Within HSE06 (partly with r2SCAN force constants) + T-matrix and Boltzmann transport, a B dopant on an As site in cubic aluminium arsenide (q = -2, n_def = 1 × 10²⁰ cm⁻³, no scattering by free carriers) (remark: the same calculation in r2SCAN missed its lab check on dopants that give free carriers; the defect's scattering is probably a little low) is found to have a mean phonon-defect scattering rate from the force-constant change alone (0.5 THz) of 0.0033 ns⁻¹, a mean phonon-defect scattering rate from the force-constant change alone (1 THz) of 0.071 ns⁻¹, a mean phonon-defect scattering rate from the force-constant change alone (1.5 THz) of 0.38 ns⁻¹, a mean phonon-defect scattering rate from the force-constant change alone (2 THz) of 1.4 ns⁻¹, a mean phonon-defect scattering rate from the force-constant change alone (3 THz) of 23 ns⁻¹ and a mean phonon-defect scattering rate from the force-constant change alone (4 THz) of 24 ns⁻¹.